Calculated properties

| Compound | Space group | Case | Functional | Remark | Result |
|---|---|---|---|---|---|
| CrV<sub>2</sub>CN<sub>2</sub> | Fmmm, orthorhombic | - | r²SCAN | doubtful: it includes the strain energy of another functional's geometry | formation energy from the elements -0.7 eV per atom |
| Ga<sub>4</sub>Te<sub>2</sub>SeS | Pm, monoclinic | -1% uniaxial strain along [010] | HSE06+D3 | - | mean atomic volume 27 Å^3/atom |
| BSiPN<sub>4</sub> | R3, rhombohedral | - | PET-OMat-S (machine-learned potential) | - | lowest zone-center optical phonon frequency (negative if imaginary) 213.8 cm-1 |
| Pb<sub>4</sub>PtS<sub>2</sub>Se<sub>3</sub> | R3m, rhombohedral | - | vdW-DF-cx | - | calculated band-gap energy 0.0 eV |